Simulation summary

Compound	Space group	Functional	Distance to the next valence band [eV]
O6 Pm2 Rh1 Sc1	P21/c	r2SCAN	0.00